DFT results

Crystal & System & Functional & Remark & Result \\
\hline
amorphous In-Ga-Zn oxide (In:Ga:Zn = 3:2:1) & O atom (bonded to 1 In and 2 Ga; 2.66 Å from the defect) at an O vacancy holding one H (charge +1; as H on metal; the missing O was bonded to 1 In, 1 Ga and 2 Zn; nearest metals In at 2.0 Å, Zn at 2.1 Å, Zn at 2.3 Å, Ga at 2.5 Å and In at 3.6 Å) & HSE06 on r2SCAN geometries & such values missed their lab check; a learned potential made the glass; includes a lasting rearrangement of the glass; the sign means little, as η is near 1 & quadrupole coupling C_Q of ¹⁷O 5.13 MHz \\
amorphous-phase In$_{2}$O$_{3}$ & O atom (bonded to 3 In at 2.06 to 2.09 Å), defect-free, quenched sample 6 & r2SCAN with semicore states & such values missed their lab check; a learned potential made the glass & quadrupole coupling C_Q of ¹⁷O 5.62 MHz \\
non-crystalline In–Ga–Zn oxide with [In]:[Ga]:[Zn] = 1:2:1 & O atom (bonded to 2 Ga and 1 Zn; 3.70 Å from the defect) at interstitial H (charge +1; as a hydroxyl; nearest metals Ga at 2.4 Å, Ga at 2.4 Å, Zn at 2.6 Å, Zn at 2.7 Å and In at 2.8 Å) & LAK on r2SCAN geometries & such values missed their lab check; a learned potential made the glass & quadrupole coupling C_Q of ¹⁷O 5.26 MHz \\
In-Ga-O in the amorphous phase (In:Ga at. ratio 1:1) & O atom (bonded to 1 In and 2 Ga; 3.14 Å from the defect) at an O vacancy holding one H (charge +1; as H on metal; the missing O was bonded to 1 In and 2 Ga; nearest metals Ga at 1.9 Å, In at 2.3 Å, Ga at 2.8 Å, In at 3.5 Å and In at 3.6 Å) & HSE06 on r2SCAN geometries & such values missed their lab check; a learned potential made the glass & quadrupole coupling C_Q of ¹⁷O -5.94 MHz \\
non-crystalline In–Ga–Zn oxide with [In]:[Ga]:[Zn] = 10:1:1 & O atom (bonded to 4 In at 2.12 to 2.30 Å) (the lower in coupling of 2 such), defect-free, quenched sample 7 & LAK on r2SCAN geometries & such values missed their lab check; a learned potential made the glass & quadrupole coupling C_Q of ¹⁷O -2.54 MHz \\
amorphous In-Zn oxide (In:Zn = 2:1) & O atom (bonded to 3 In and 1 Zn at 2.15 to 2.39 Å), defect-free, quenched sample 5 & r2SCAN with semicore states & such values missed their lab check; a learned potential made the glass; the sign means little, as η is near 1 & quadrupole coupling C_Q of ¹⁷O 2.68 MHz \\
Ga-Zn-O in the amorphous phase (Ga:Zn at. ratio 5:1) & O atom (bonded to 3 Ga at 1.88 to 1.89 Å) (the higher in coupling of 2 such), defect-free, quenched sample 6 & r2SCAN with semicore states & such values missed their lab check; a learned potential made the glass & quadrupole coupling C_Q of ¹⁷O 5.84 MHz \\
amorphous Ga-Zn oxide (Ga:Zn = 2:1) & O atom (bonded to 1 Ga and 2 Zn; 3.38 Å from the defect) at an O vacancy holding one H (charge +1; as H on metal; the missing O was bonded to 3 Ga; nearest metals Ga at 1.7 Å, Ga at 2.1 Å, Ga at 3.0 Å, Ga at 3.0 Å and Zn at 3.1 Å) & HSE06 on r2SCAN geometries & such values missed their lab check; a learned potential made the glass & quadrupole coupling C_Q of ¹⁷O 5.64 MHz \\
non-crystalline In–Ga–Zn oxide with [In]:[Ga]:[Zn] = 2:3:1 & O atom (bonded to 2 In and 1 Ga at 1.86 to 2.14 Å), defect-free, quenched sample 6 & r2SCAN with semicore states & such values missed their lab check; a learned potential made the glass & quadrupole coupling C_Q of ¹⁷O 5.08 MHz \\
non-crystalline In–Ga–Zn oxide with [In]:[Ga]:[Zn] = 5:1:6 & O atom (bonded to 1 In and 2 Zn; 2.66 Å from the defect) at interstitial H (charge -1; as H on metal; nearest metals Zn at 1.7 Å, In at 1.9 Å, Zn at 2.2 Å, Zn at 3.3 Å and In at 3.5 Å) & r²SCAN & such values missed their lab check; a learned potential made the glass; usually not the lowest form at this charge & quadrupole coupling C_Q of ¹⁷O 3.02 MHz; field-gradient asymmetry η 0.24 \\
In-Ga-O in the amorphous phase (In:Ga at. ratio 3:1) & O atom (bonded to 3 In at 2.05 to 2.15 Å), defect-free, quenched sample 7 & LAK on r2SCAN geometries & such values missed their lab check; a learned potential made the glass & quadrupole coupling C_Q of ¹⁷O 4.03 MHz \\
non-crystalline In–Ga–Zn oxide with [In]:[Ga]:[Zn] = 1:3:6 & O atom (bonded to 3 Zn; 3.97 Å from the defect) at interstitial H (charge -1; as a hydroxyl; nearest metals Zn at 2.6 Å, Zn at 2.7 Å, Zn at 2.9 Å, Ga at 3.0 Å and In at 3.2 Å) & r²SCAN & such values missed their lab check; a learned potential made the glass; it may ionize in a larger cell; metals trap two of the electrons, and in HSE06 such forms are almost never as stable as charge +1 & quadrupole coupling C_Q of ¹⁷O 4.62 MHz; field-gradient asymmetry η 0.09 \\
non-crystalline In–Ga–Zn oxide with [In]:[Ga]:[Zn] = 2:1:1 & O atom (bonded to 3 In and 1 Zn; 3.20 Å from the defect) at an O vacancy (charge +2; the missing O was bonded to 1 In, 2 Ga and 1 Zn; nearest metals Ga at 2.1 Å, Ga at 2.3 Å, In at 2.7 Å, Ga at 3.0 Å and Zn at 3.0 Å) & LAK on r2SCAN geometries & such values missed their lab check; a learned potential made the glass; includes a lasting rearrangement of the glass & quadrupole coupling C_Q of ¹⁷O 4.40 MHz \\
amorphous In-Ga-Zn oxide (In:Ga:Zn = 1:3:2) & O atom (neighbours Zn at 1.90 Å (which has 4 O), Ga at 1.91 Å (5 O), In at 2.16 Å (5 O); 2.44 Å from the defect) at interstitial H (charge -1; as H on metal; nearest metals In at 1.9 Å, Ga at 1.9 Å, Zn at 2.0 Å, Ga at 3.1 Å and Ga at 3.3 Å) & LAK on r2SCAN geometries & such values missed their lab check; a learned potential made the glass; usually not the lowest form at this charge & quadrupole coupling C_Q of ¹⁷O 3.78 MHz; field-gradient asymmetry η 0.32 \\
amorphous In-Zn oxide (In:Zn = 5:1) & O atom (bonded to 4 In; 3.10 Å from the defect) at an O vacancy holding one H (charge +1; as H on metal; the missing O was bonded to 3 In; nearest metals In at 2.0 Å, In at 2.0 Å, In at 2.2 Å, Zn at 3.3 Å and In at 3.6 Å) & LAK on r2SCAN geometries & such values missed their lab check; a learned potential made the glass & quadrupole coupling C_Q of ¹⁷O -1.80 MHz \\
amorphous In-Ga oxide (In:Ga = 1:2) & O atom (bonded to 2 In and 1 Ga; 3.34 Å from the defect) at interstitial H (charge +1; as a hydroxyl; nearest metals In at 2.5 Å, In at 2.5 Å, In at 2.7 Å, Ga at 2.7 Å and Ga at 2.7 Å) & r²SCAN & such values missed their lab check; a learned potential made the glass & quadrupole coupling C_Q of ¹⁷O 5.51 MHz; field-gradient asymmetry η 0.42 \\
non-crystalline In–Ga–Zn oxide with [In]:[Ga]:[Zn] = 1:1:4 & O atom (bonded to 2 Ga and 1 Zn; 2.82 Å from the defect) at an O vacancy holding one H (charge -1; as H on metal; the missing O was bonded to 1 In, 1 Ga and 2 Zn; nearest metals Ga at 1.9 Å, Zn at 2.1 Å, In at 2.4 Å, Zn at 2.6 Å and In at 3.3 Å) & r²SCAN & such values missed their lab check; a learned potential made the glass; it may ionize in a larger cell; metals trap two of the electrons, and in HSE06 such forms are almost never as stable as charge +1 & quadrupole coupling C_Q of ¹⁷O 4.07 MHz; field-gradient asymmetry η 0.86 \\
amorphous Ga-Zn oxide (Ga:Zn = 1:1) & O atom (bonded to 1 Ga and 3 Zn; 3.04 Å from the defect) at an O vacancy (charge 0; the missing O was bonded to 1 Ga and 2 Zn; nearest metals Zn at 1.4 Å, Ga at 1.7 Å, Zn at 1.9 Å, Ga at 3.1 Å and Ga at 3.4 Å) & r²SCAN & such values missed their lab check; a learned potential made the glass & quadrupole coupling C_Q of ¹⁷O 2.99 MHz; field-gradient asymmetry η 0.55 \\
amorphous Ga2O3 & O atom (bonded to 3 Ga; 3.13 Å from the defect) at an O vacancy with one H 2.5 Å away (charge -1; as H on metal; the missing O was bonded to 3 Ga; the metals nearest to the vacant site are Ga at 1.1 Å, Ga at 1.6 Å, Ga at 2.5 Å, Ga at 3.1 Å and Ga at 3.4 Å) & HSE06 on r2SCAN geometries & such values missed their lab check; a learned potential made the glass; metals trap two of the electrons & quadrupole coupling C_Q of ¹⁷O 6.32 MHz \\
non-crystalline In–Ga–Zn oxide with [In]:[Ga]:[Zn] = 3:1:1 & O atom (bonded to 2 In and 1 Ga; 3.46 Å from the defect) at interstitial H (charge +1; as a hydroxyl; nearest metals In at 2.6 Å, Ga at 2.7 Å, In at 2.7 Å, In at 2.8 Å and In at 2.8 Å) & r²SCAN & such values missed their lab check; a learned potential made the glass & quadrupole coupling C_Q of ¹⁷O 5.16 MHz; field-gradient asymmetry η 0.32 \\
amorphous In-Ga-Zn oxide (In:Ga:Zn = 4:1:1) & O atom (of a hydroxyl; neighbours Zn at 2.10 Å (which has 4 O), In at 2.25 Å (5 O), In at 2.28 Å (6 O); H at 0.973 Å; 0.97 Å from the defect) at interstitial H (charge -1; as a hydroxyl; nearest metals Zn at 2.3 Å, In at 2.6 Å, In at 2.6 Å, Zn at 2.9 Å and In at 3.0 Å) & LAK on r2SCAN geometries & such values missed their lab check; a learned potential made the glass; it may ionize in a larger cell; metals trap two of the electrons, and in HSE06 such forms are almost never as stable as charge +1 & quadrupole coupling C_Q of ¹⁷O -6.66 MHz; field-gradient asymmetry η 0.33 \\
amorphous In-Ga-Zn oxide (In:Ga:Zn = 2:1:2) & O atom (bonded to 1 In, 1 Ga and 2 Zn; 2.84 Å from the defect) at an O vacancy (charge 0; the missing O was bonded to 1 Ga and 3 Zn; nearest metals Zn at 1.2 Å, Ga at 1.9 Å, Zn at 2.3 Å, Zn at 2.6 Å and Zn at 3.6 Å) & HSE06 on r2SCAN geometries & such values missed their lab check; a learned potential made the glass & quadrupole coupling C_Q of ¹⁷O -2.65 MHz \\
non-crystalline In–Ga–Zn oxide with [In]:[Ga]:[Zn] = 1:4:1 & O atom (bonded to 1 In and 3 Ga; to 3 Ga without the defect; 3.43 Å from the defect) at interstitial H (charge +1; as a hydroxyl; nearest metals Zn at 2.5 Å, Ga at 2.6 Å, In at 2.6 Å, Ga at 2.8 Å and Ga at 2.8 Å) & HSE06 on r2SCAN geometries & such values missed their lab check; a learned potential made the glass; includes a lasting rearrangement of the glass & quadrupole coupling C_Q of ¹⁷O 3.49 MHz \\
In-Ga-O in the amorphous phase (In:Ga at. ratio 2:1) & O atom (bonded to 2 In and 1 Ga; 3.88 Å from the defect) at an O vacancy holding two H (charge +2; as one H on metal and a hydroxyl; the missing O was bonded to 1 In and 2 Ga; nearest metals Ga at 1.8 Å, Ga at 2.0 Å, In at 2.6 Å, In at 3.3 Å and In at 3.3 Å) & LAK on r2SCAN geometries & such values missed their lab check; a learned potential made the glass; includes a lasting rearrangement of the glass & quadrupole coupling C_Q of ¹⁷O 5.49 MHz \\